r2SCAN gives the neutral V_Ba defect in Ba2SrCu3F14 (#15) (Ba-rich) a ΔEf of 11.74 eV. r2SCAN gives the neutral V_Mn defect in Co2MnSi (#123) (Mn-rich) a ΔEf of 3.02 eV.